First-principles data

Calculations on BiSb₃O₉ (P2₁/m) with r²SCAN yield a B_0 of 141 GPa.
Calculations on Cu₄PdNi₄ (I4/mmm) with r²SCAN yield a largest sphere-integrated spin magnetisation of 0.59 μB.